[ωB97M-V/SMD//B3LYP-D4] the second transition state in the aqueous cleavage of the Zr-O bond of ZrF3-OZr(OH)3 (a cluster model of ZrO2) by H3PO4, 3 further explicit waters, etchant at 1 mol/L, a path on which the metal first binds the new group; at this point: H transfer: Zr-O WBO (bond to leaving group) = 0.50, partial charge on the central Zr from IAO population analysis = 1.87 e, intrinsic atomic orbital (IAO) charge of the departing oxygen = -0.84 e
[ωB97M-V/SMD//B3LYP-D4] TS3 for Zr-O bond rupture in the ZrO₂ model cluster Zr(OH)F₂-OZr(OH)₃ by H₂O₂ in water, with the O-O bond of H₂O₂ unbroken, 3 further explicit waters, etchant at 1 mol/L, a path on which the metal first binds the new group; at this point: 2 H transfers: Zr-O WBO (bond to leaving group) = 0.59, partial charge on the central Zr from IAO population analysis = 1.74 e, intrinsic atomic orbital (IAO) charge of the departing oxygen = -0.86 e
[ωB97M-V/SMD//B3LYP-D4] TS2 for cleavage of the Zr–O bond of the ZrO₂ model cluster Zr(OH)₃-OZr(OH)₃ by H₃PO₄ in water, 3 further explicit waters, etchant at 1 mol/L, a path on which the metal first binds the new group; at this point: H transfer: Zr-O WBO (bond to leaving group) = 0.53, partial charge on the central Zr from IAO population analysis = 1.73 e, intrinsic atomic orbital (IAO) charge of the departing oxygen = -0.84 e
[ωB97M-V/SMD//B3LYP-D4] second intermediate in the F⁻-mediated aqueous cleavage of the Zr-O bond of the ZrO₂ model cluster Zr(OH)F₂-OZr(OH)₃, 3 further explicit waters, etchant at 1 mol/L, a path on which the metal first binds the new group; at this point: with the bond whole and a new group other than water on the metal: Zr-O WBO (bond to leaving group) = 0.45, partial charge on the central Zr from IAO population analysis = 1.82 e, intrinsic atomic orbital (IAO) charge of the departing oxygen = -0.84 e